- MgCu2GeSeTe3 (Cm): PET-MAD-S 1.6+D3(BJ) (machine-learned potential) B<sub>0</sub> 54 GPa
- In<sub>3</sub>Al<sub>3</sub>P<sub>5</sub>As (P3m1): HSE06 theoretical band-gap energy 1.65 eV
- Zr<sub>2</sub>Mo<sub>3</sub>Ir (R-3m), applied [11-20]–[1-100] shear of +4.5%: r2SCAN (remark: without LO-TO splitting) highest phonon wavenumber at q = 0 (without LO–TO splitting) 298 1/cm
- La4AlGa3 (Cm), +1% biaxial strain in the (001) plane: CHGNet 0.3.0 (machine-learned potential) (remark: doubtful: it relaxed to a cell whose proportions differ from the given one's by over 8%) cell volume per atom 28.5 Å3/atom
- ordered CdIn<sub>1.5</sub>Ga<sub>0.5</sub>O<sub>4</sub> (R-3m): r2SCAN+D4 E<sub>f</sub> -1.77 eV/atom
- Li<sub>3</sub>Ag (Cmmm): PBEsol total EPC strength λ 0.402, electron mean free path at 300 K 9.499 nm
- TiAuAl2 (P4/mmm): r2SCAN+SOC E<sub>f</sub> -0.57 eV/atom
- ordered AgIn<sub>0.5</sub>Ga<sub>0.5</sub>Te<sub>2</sub> (I-4): PET-OMat-S (machine-learned potential) minimum optical phonon frequency ω<sub>min</sub> at the Γ point (imaginary modes negative) 28.91 1/cm
- ordered In<sub>0.5</sub>Ga<sub>0.5</sub>SeI (Cm), -1.5% biaxial strain parallel to (010): r2SCAN+D3(BJ) cell volume per atom 32.7 Å3/atom
- GeSe<sub>2</sub> (germanium diselenide) (P4<sub>1</sub>2<sub>1</sub>2): r2SCAN static dielectric constant 10.5
- Co3PdC (Pm-3m): LDA net magnetization 0.61 Bohr magnetons per atom
- Rb<sub>4</sub>HCl<sub>2</sub>Br (P2/m), +1% axial strain along [100] at fixed cross-section: B1WC theoretical band-gap energy 4.60 eV